{"compound": "fcc Cu Σ9 (114)[11̄0] symmetrical tilt grain boundary containing Mn", "system": "substituting for Cu, 0.92 solute atoms per nm²", "method": "r2SCAN + Landauer transport", "remark": "this method missed its lab check on pure metals' clean boundaries; a lower structure may exist; what a magnetic solute adds depends strongly on the functional; may not be converged", "AR_↑ [fΩ m²]": 0.237, "specific resistance, ↓ spin channel only [fΩ m²]": 0.336}